Simulation summary

In4SnTe5 (I4/mmm)
functional: r2SCAN+SOC
remark: doubtful: it includes the strain energy of another functional's geometry
E_form: -0.34 eV/atom